{"compound": "KSnIO6", "space_group": "P312", "method": "r2SCAN", "field gradient Vzz (I) [×10²¹ V/m²]": 2.87, "field gradient's asymmetry (I)": 0.00, "quadrupole coupling size (I) [MHz]": 47.7, "highest NQR line (I) [MHz]": 14.3, "field gradient Vzz (O) [×10²¹ V/m²]": 13.9, "field gradient's asymmetry (O)": 0.53}
{"compound": "KPbVO4 (potassium lead vanadium oxide)", "space_group": "Pnma", "method": "r2SCAN", "field gradient Vzz (K) [×10²¹ V/m²]": 0.46, "field gradient's asymmetry (K)": 0.12, "quadrupole coupling size (K) [MHz]": 0.669, "highest NQR line (K) [MHz]": 0.335, "field gradient Vzz (Pb) [×10²¹ V/m²]": -19.4, "field gradient's asymmetry (Pb)": 0.49}
{"compound": "CsTl2BiBr6 (cesium thallium bismuth bromide)", "space_group": "R3", "method": "r2SCAN+rVV10", "energy above hull [meV/atom]": 74, "cohesive energy [eV/atom]": 2.79, "density [g/cm³]": 5.05, "formation energy with spin-orbit coupling [eV/atom]": -1.020}
{"compound": "Pr5B2C5", "space_group": "P4/ncc", "method": "r2SCAN", "formation energy [eV/atom]": -0.4}
{"compound": "VNICl3", "space_group": "P-1", "method": "r2SCAN with spin–orbit coupling", "r2SCAN gap with the coupling [eV]": 1.22}
{"compound": "Ag6MgMo10O33", "space_group": "P1", "method": "r2SCAN+U", "field gradient Vzz (Mg) [×10²¹ V/m²]": -1.40, "field gradient's asymmetry (Mg)": 0.15, "quadrupole coupling size (Mg) [MHz]": 6.73, "highest NQR line (Mg) [MHz]": 2.01}
{"compound": "Ca2CeWO6 (calcium cerium tungsten oxide)", "space_group": "R-3", "method": "HSE06", "theoretical least direct gap [eV]": 1.67}
{"compound": "ScRh3Ga2", "space_group": "P-3m1", "method": "r2SCAN", "remark": "metallic, and in good metals electrons carry most of the heat", "bulk over shear modulus": 2.37, "longitudinal sound speed [km/s]": 5.58, "transverse sound speed [km/s]": 2.90, "mean sound speed [km/s]": 3.25, "Debye temperature [K]": 398, "minimum lattice thermal conductivity [W/(m K)]": 1.1}
{"compound": "Na2CeScCl8 (sodium cerium scandium chloride)", "space_group": "P2/m", "method": "r2SCAN+U", "theoretical least direct gap [eV]": 1.98}
{"compound": "Ba4LuRe2O12 (barium lutetium rhenium oxide)", "space_group": "R-3m", "method": "r2SCAN", "site moments (Re) [μB]": 0.21}
{"compound": "Sr-Ca-Mg compound SrCa3Mg3", "space_group": "Cmmm", "method": "r2SCAN", "unscreened plasma energy of free electrons [eV]": 3.92, "least unscreened plasma energy over polarisations [eV]": 3.78, "lowest plasmon [eV]": 9.10, "plasmonic quality −ε1/ε2 at 633 nm": 1.4, "sunlight absorbed by an opaque piece [%]": 29, "daylight through a 10 nm film [%]": 53}
{"compound": "Ba2Pd3", "space_group": "Cmce", "method": "r2SCAN", "absorption of a small sphere in water (400 to 700 nm) [μm²/μm³]": 14, "absorption of a small sphere in water (700 to 1350 nm) [μm²/μm³]": 5.1}